Calculated properties

- Ge(111), with one H on each top Ge atom, etch step (*Ge)SiF3 + HCl(g) → *GeH + SiClF3(g) (HCl breaking the last Si-Ge back bond), 1.25 nm² cell: r²SCAN+rVV10 Ge–H distance of the newly created bond at the product geometry 1.54 Å